First-principles data

With r2SCAN, we obtain for intermetallic FePt$_{2}$ (space group P$\bar{6}$2m) a magnetic moment of 1.3 μB/atom.
With r2SCAN+D3(BJ)-ATM, we obtain for NaAg$_{2}$AsO$_{4}$ (space group I$\bar{4}$2m) a volume of 15 Å³ per atom.
Calculations on a neutral Ni-on-Cu antisite (next to 4 Al and 8 Cu) in intermetallic NiCu$_{5}$Al$_{2}$ (space group P4/mmm) (32-atom host supercell) with HSE03 yield a density of states within about 0.4 eV of the Fermi energy of 0.300 states/eV per atom.
Calculations on zirconium platinum silicide (ZrPt$_{2}$Si$_{2}$) (space group P4/nmm) with PBEsol yield a heat of formation of -1.0 eV atom⁻¹.